WC predicts that Ba2SnTe3 (space group C2/c) (remark: doubtful: it includes the strain energy of another functional's geometry) has an enthalpy of formation of -1.32 eV per atom. HSE06 gives orthorhombic Zn$_{3}$CdS$_{3}$Te (space group #44) an enthalpy of formation of -0.76 eV per atom. r²SCAN gives Cu2HgSiTeS3 (space group Cm) an enthalpy of formation of -0.38 eV per atom. r2SCAN+rVV10 gives MoCoSi (space group Pnma) an enthalpy of formation of -0.43 eV per atom. r²SCAN predicts that monoclinic Li$_{4}$SiGeS$_{6}$ (space group #8) has an enthalpy of formation of -1.12 eV per atom. r²SCAN gives Ti6Co5Cu (space group Immm) an enthalpy of formation of -0.36 eV per atom. MS-B86bl predicts that a two-dimensional (2D) nanosheet of monoclinic Sb$_{6}$S$_{4}$Te$_{5}$ (space group #12) (thickness 1 layer) (remark: doubtful: it includes the strain energy of another functional's geometry) has an enthalpy of formation of -0.10 eV per atom. r²SCAN predicts that BeZn7Te8 (space group Amm2) has an enthalpy of formation of -0.55 eV per atom. PBEsol predicts that tetragonal PdNiRh$_{8}$Ti$_{6}$ (space group #139) has an enthalpy of formation of -0.67 eV per atom. LDA predicts that monoclinic BiSbS$_{3}$ (space group #12) (remark: doubtful: it includes the strain energy of another functional's geometry) has an enthalpy of formation of -0.35 eV per atom. GAM gives La4Zn2O (space group I4/mmm) (remark: doubtful: it includes the strain energy of another functional's geometry) an enthalpy of formation of -0.63 eV per atom. r2SCAN+SOC gives tetragonal MgSr$_{4}$Ba$_{5}$ (space group #123) (remark: doubtful: it includes the strain energy of another functional's geometry) an enthalpy of formation of 0.00 eV per atom. r²SCAN gives monoclinic SnY$_{4}$SbS$_{2}$ (space group #10) an enthalpy of formation of -1.68 eV per atom. PBEsol gives Sr3Cd2P4 (space group C2/m) an enthalpy of formation of -0.83 eV per atom. PET-MAD-S 1.6 (machine-learned potential) gives monoclinic KCsNH$_{5}$ (space group #8) an enthalpy of formation of -0.24 eV per atom. HSE06 predicts that rhombohedral Ni$_{4}$MgP$_{2}$ (space group #166) (remark: doubtful: it includes the strain energy of another functional's geometry) has an enthalpy of formation of -0.48 eV per atom. BEEF-vdW predicts that monoclinic Zn$_{4}$SeTe$_{3}$ (space group #8) has an enthalpy of formation of -0.52 eV per atom. HSE06 gives monoclinic Sn$_{2}$NiCu$_{2}$Au (space group #12) (remark: doubtful: it includes the strain energy of another functional's geometry) an enthalpy of formation of -0.11 eV per atom. r²SCAN gives orthorhombic Al$_{8}$RhIr$_{2}$ (space group #71) an enthalpy of formation of -0.70 eV per atom. PET-MAD-S 1.6 (machine-learned potential) gives monoclinic Ag$_{3}$Pt (space group #12) an enthalpy of formation of -0.01 eV per atom. r2SCAN+SOC predicts that tetragonal Mo$_{4}$V$_{3}$ (space group #139) (remark: doubtful: it includes the strain energy of another functional's geometry) has an enthalpy of formation of -0.14 eV per atom. LDA gives monoclinic Hg$_{2}$ZnAu$_{2}$Y$_{2}$ (space group #8) (remark: doubtful: it includes the strain energy of another functional's geometry) an enthalpy of formation of -0.65 eV per atom. PET-OMat-S (machine-learned potential) predicts that tetragonal Ir$_{3}$Zr$_{2}$Mg (space group #123) has an enthalpy of formation of -0.76 eV per atom. HSE06 gives orthorhombic YBO$_{2}$Se (space group #36) an enthalpy of formation of -2.69 eV per atom. PBEsol predicts that Cs2PtF6 (space group P-3m1) has an enthalpy of formation of -2.19 eV per atom. PET-OMat-S (machine-learned potential) gives tetragonal Ni$_{2}$CeSi$_{2}$ (space group #139) an enthalpy of formation of -0.80 eV per atom. HSE06 predicts that monoclinic AlZn$_{2}$AgLa$_{4}$ (space group #12) (remark: doubtful: it includes the strain energy of another functional's geometry) has an enthalpy of formation of -0.34 eV per atom. LDA predicts that monoclinic HgCd$_{5}$S$_{3}$Se$_{3}$ (space group #8) (remark: doubtful: it includes the strain energy of another functional's geometry) has an enthalpy of formation of -0.54 eV per atom. SOGGA predicts that monoclinic CdNaSbS$_{3}$ (space group #15) has an enthalpy of formation of -0.63 eV per atom. MACE-MPA-0 (machine-learned potential) gives tetragonal Al$_{5}$Pd$_{2}$Zr (space group #139) an enthalpy of formation of -0.70 eV per atom. mBEEF predicts that orthorhombic Y$_{3}$GeC (space group #63) (remark: doubtful: it includes the strain energy of another functional's geometry) has an enthalpy of formation of -0.67 eV per atom. HSE06 predicts that ScZnIn (space group P-62m) (remark: doubtful: it includes the strain energy of another functional's geometry) has an enthalpy of formation of -0.39 eV per atom.